Calculated properties

[r2SCAN+rVV10] Ir6LaPbNaB7N7Te12 (space group P3, No. 143): calculated density = 7.54 g cm⁻³, decomposition energy (negative if stable) = 122 meV/atom, cohesion energy = 5.41 eV per atom
[r2SCAN] TiTa2N5 (space group Cmcm): calculated density = 7.97 g cm⁻³, decomposition energy (negative if stable) = 240 meV/atom, cohesion energy = 6.65 eV per atom, total DOS at the Fermi energy = 0.43 per eV per atom
[r2SCAN+U] magnesium niobium vanadium fluoride (Mg4NbV3F16) (space group Immm, No. 71): calculated density = 3.74 g cm⁻³
[r2SCAN] niobium iridium boride (Nb4IrB4) (space group Immm, No. 71): calculated density = 9.54 g cm⁻³, decomposition energy (negative if stable) = 54 meV/atom, cohesion energy = 7.17 eV per atom, total DOS at the Fermi energy = 0.47 per eV per atom
[r2SCANh] LiPrMo2O8 (space group P2/c): calculated density = 5.06 g cm⁻³, decomposition energy (negative if stable) = 36 meV/atom
[r2SCAN+U] LiNiAlO4 (space group P4122): calculated density = 4.15 g cm⁻³, decomposition energy (negative if stable) = -6 meV/atom
[r2SCAN+rVV10] SnS (tin monosulfide) (space group P63mc, No. 186): calculated density = 4.58 g cm⁻³, decomposition energy (negative if stable) = 116 meV/atom, cohesion energy = 3.68 eV per atom [experiment: SnS (Pnma): cohesive energy = 682 kJ/mol (heats of formation); SnS (herzenbergite, Pnma): density = 5.22 g/cm³]
[r2SCAN+rVV10] Cs3TlCl4 (space group P4/mmm): calculated density = 4.78 g cm⁻³, decomposition energy (negative if stable) = 14 meV/atom, cohesion energy = 3.29 eV per atom
[r2SCAN+rVV10] cesium magnesium phosphide (CsMgP) (space group P4/nmm, No. 129): calculated density = 3.67 g cm⁻³, decomposition energy (negative if stable) = -156 meV/atom, cohesion energy = 2.86 eV per atom
[r2SCAN] ordered ZnGa0.6Al0.4AsS (space group Pmm2, No. 25): calculated density = 4.41 g cm⁻³, decomposition energy (negative if stable) = 11 meV/atom, cohesion energy = 3.35 eV per atom
[r2SCAN+rVV10] AgBi2O6P (space group P21, No. 4): calculated density = 7.66 g cm⁻³, decomposition energy (negative if stable) = 9 meV/atom, cohesion energy = 4.54 eV per atom
[r2SCAN+rVV10] rubidium calcium selenide (Rb2CaSe2) (space group Ibam, No. 72): calculated density = 3.24 g cm⁻³, decomposition energy (negative if stable) = 76 meV/atom, cohesion energy = 3.47 eV per atom